We ran HSE12 on the (010) LiAg3Ru2O6 surface (C2/m) (4.4 Å film) and found that its maximum local spin moment is 0.442 Bohr magnetons. We ran LDA on Mn2Cl2BrI (Cm) and found that its maximum local spin moment is 4.340 Bohr magnetons. We ran GGA-PBEsol on In substituting for V in CaV2O6 (C2/m) (1 in 6) and found that its maximum local spin moment is 0.793 Bohr magnetons. When NpSeO5 (P21/m) is calculated with EV93, the maximum local spin moment is 1.140 Bohr magnetons. When In substituting for Sn (site 2 of 2) in TiSn4S10 (P-3m1) (1 in 16) is calculated with rVV10, the maximum local spin moment is 0.118 Bohr magnetons. We ran r²SCAN on SrCuCrS3 (P21/m) and found that its maximum local spin moment is 2.905 Bohr magnetons. When the (100) TlNi3O6 surface (C2/m) (9.4 Å film) is calculated with HSE, the maximum local spin moment is 1.009 Bohr magnetons. We ran r²SCAN on Mo substituting for P in monazite-type BiPO4 (P21/c) (1 in 4) (remark: doubtful: the result may have an error that comes from the set-up or the analysis) and found that its maximum local spin moment is 0.489 Bohr magnetons. We ran GGA-PBEsol on a thin film exposing the (001) face of RbTiSe2 (about 8 Å thick (on the ordered crystal's own axes), with S for the outermost Se) and found that its maximum local spin moment is 0.717 Bohr magnetons. When the (001) surface of NdSF (P4/nmm) (20.4 Å film) is calculated with GGA-PBEsol, the maximum local spin moment is 3.002 Bohr magnetons. We ran r²SCAN on the (10-10) CoO surface (P63mc) (7.0 Å film) (remark: not the ground state) and found that its maximum local spin moment is 2.587 Bohr magnetons. We ran PBEsol+SOC on the (100) surface of GdVO4 (I41/amd) (3.6 Å film) and found that its maximum local spin moment is 6.730 Bohr magnetons and its maximum on-site orbital magnetic moment (absolute value) is 0.021 Bohr magnetons. We ran r²SCAN on a neutral Cs_{i} center in Cs2HgI4 (P21) (28-atom cell) and found that its maximum local spin moment is 0.273 Bohr magnetons. When a Cs_{Ba} center in Ruddlesden-Popper Ba2ZrO4 (I4/mmm) (1 in 10) is calculated with BLYP, the maximum local spin moment is 0.151 Bohr magnetons. We ran GGA-PBEsol on the (010) surface of Ag2CrGaF8 (Cmmm) (11.4 Å film) and found that its maximum local spin moment is 2.490 Bohr magnetons. We ran revM06 on a Hf_{Sr} center (8-fold site) in beta-Sr2SiO4 (P21/c) (1 in 8) (remark: doubtful: differences from other cells or methods may come from unequal k-meshes, smearings or other settings) and found that its maximum local spin moment is 1.145 Bohr magnetons.